Computed values

HF adsorbed on Si(100)-(2×1), with one F on each dimer atom, coverage 0.85 per nm², intact by HSE06-D3//r2SCAN+rVV10 (remark: not checked against measurements) -> energy of adsorption, negative when adsorption is favorable -0.32 eV
amorphous In-Ga-Zn-O (In:Ga:Zn = 4:2:3), Ga atom (bonded to 4 O; 2.80 Å from the defect) at interstitial H (charge -1; as H on metal; nearest metals In at 1.9 Å, Ga at 2.0 Å, Ga at 2.1 Å, Ga at 2.8 Å and Zn at 3.4 Å) by r²SCAN (remark: not checked against measurements; a learned potential made the glass; usually not the lowest form at this charge; without the cell's charged background, about 0.2 eV higher per unit of positive charge; with the core hole its sign may differ) -> initial-state Ga 1s core-level shift (CLS) from the mean Ga binding energy in the defect-free film -0.20 eV, initial-state Ga 1s core-level binding energy shift relative to the same atom in the defect-free structure 0.01 eV
free-standing wurtzite (P6_3mc) AlN(10-10) slab with 6 cation layers, double-sided adsorption, 1 H$_2$O per side per (2×1) cell of 31 Å² by PBEsol on r2SCAN+rVV10 geometries (remark: not checked against measurements; sensitive to the arrangement of H) -> absolute difference in E$_{vac}$ between the top and bottom surfaces 0.00 eV
indium phosphide InP in #216, antiphase domain boundary on (110), slid off the ideal structure parallel to the fault plane, biaxially compressed by 2% in that plane, fault repeat distance 30 Å by r²SCAN (remark: not checked against measurements) -> calculated narrowing of the energy gap E$_g$ 0.295 eV, VBM shift relative to the perfect crystal 0.235 eV, E$_{CBM}$ − E$_{CBM}$(perfect crystal) -0.060 eV
Cl_ad on the (0001) face of Ru, Cl areal density 1.7 nm⁻², minimum-energy site by rev-vdW-DF2 (remark: this method missed its lab check on pure metals) -> adsorption energy (Cl taken from gaseous HCl minus ½ H2, negative if exothermic) -1.69 eV
gaseous SiMe3(NC4H8), name: trimethyl(pyrrolidino)silane by PBE0-D3(BJ)//ωB97X-D3(BJ) (remark: not checked against measurements) -> vertical ionization energy 7.75 eV, ionization energy (adiabatic) 7.07 eV
CH$_3$CHCH* → CH$_3$CCH* + H* step on the Si-terminated PtSi(011) slab (axes b < a < c) by RPBE//rev-vdW-DF2 (remark: not checked against measurements) -> reaction energy for separately adsorbed reactants and products 0.03 eV
Hf$_{0.5}$Zr$_{0.5}$O$_2$ (Pca2₁) doped with Ti at 6.25% of the cation sublattice, ε$_{xx}$ = ε$_{yy}$ = -2% referred to the polar phase's (001) plane, this phase's own lowest-energy orientation, one SQS realization, Hf$_{15}$Zr$_{15}$Ti$_2$O$_{64}$ by GGA-PBEsol (remark: not checked against measurements) -> total energy relative to the ferroelectric orthorhombic (Pca2_1) film -19.8 meV per formula unit
polar orthorhombic Hf$_{0.5}$Zr$_{0.5}$O$_2$ whose cation sites are 3.12% Al and 3.12% Ga, with 1.56% of the O sites vacant to compensate, cell relaxed to zero stress, single Hf$_{15}$Zr$_{15}$AlGaO$_{63}$ SQS, lowest-energy polarization inversion path found with no imposed uniformity, 32 f.u. by HSE06 on r2SCAN+rVV10 geometries -> calculated electronic band gap (at the transition state) 5.13 eV
gaseous TeCl(SH), name: chloro(sulfanyl)tellurium by r2SCAN-D4//ωB97X-D3(BJ) (remark: not checked against measurements) -> vertical ionization energy 8.62 eV, ionization energy (adiabatic) 8.44 eV, electron affinity (vertical) 0.65 eV, EA_adiab 2.14 eV, vertical photodetachment energy of the anion 3.25 eV
gaseous MoOClBr⁺, doublet, cation of: bromochlorooxomolybdenum by ωB97X-D3(BJ) -> harmonic vibrational frequency of mode 1 of 6 (ascending order) 86 cm-1, harmonic vibrational frequency of mode 2 of 6 (ascending order) 157 cm-1, harmonic vibrational frequency of mode 3 of 6 (ascending order) 238 cm-1, harmonic vibrational frequency of mode 4 of 6 (ascending order) 368 cm-1, harmonic vibrational frequency of mode 5 of 6 (ascending order) 506 cm-1, harmonic vibrational frequency of mode 6 of 6 (ascending order) 1162 cm-1
AlHF2 adsorbed on Al/Rh-terminated RhAl(110) by detailed balance with unit sticking on RPBE//rev-vdW-DF2 (remark: the same calculation in rev-vdW-DF2 missed its lab check on binding energies) -> log10(k$_d$/s⁻¹) for desorption at 200 °C -4.1, log10(k$_d$/s⁻¹) for desorption at 300 °C -0.4, log10(k$_d$/s⁻¹) for desorption at 400 °C 2.1